Computed values

## potassium orthomolybdate (space group C2/m)
r2SCAN results
magnetic moment per atom: 0.0 μB/atom

## Ca2PtGe3 (calcium platinum germanide) (space group P6/mmm)
r2SCAN results
formation energy per atom: -0.8 eV/atom

## CaAgSb (calcium silver antimonide) (space group Pnma)
a learned potential, quasi-harmonic to first order, on a structure that the potential relaxed and DFT didn't results
MLIP-predicted CLTE at T = 300 K, averaged over the three axes: 17.5 ×10⁻⁶ K⁻¹
Grüneisen parameter γ at 300 K (MLIP): 1.88
thermal pressure coefficient at 300 K from a machine-learning potential: 3.09 MPa/K
axial thermal expansivity along a at T = 300 K using a machine-learned force field: 21.8 ×10⁻⁶ K⁻¹
linear thermal expansion coefficient along the b axis at 300 K from a machine-learned potential: 25.3 ×10⁻⁶ K⁻¹
thermal expansion coefficient along the c axis at 300 K from a machine-learned potential: 5.6 ×10⁻⁶ K⁻¹

## rubidium hexafluoronickelate(IV) (space group Fm-3m)
r2SCAN+rVV10 results
mass density: 4.00 g/cm^3
E_compound − E_competing phases: -113 meV per atom
energy of cohesion: 3.85 eV/atom